[GGA-PBEsol] substitutional Cl on the Al site at the Σ3 (111)[1-10] symmetric tilt grain boundary of CsCl-type RhAl, 1 solute atom per 0.61 nm² (remark: not checked against measurements): segregation energy from a substitutional site in bulk RhAl (negative if bound) (most stable site) = -1.19 eV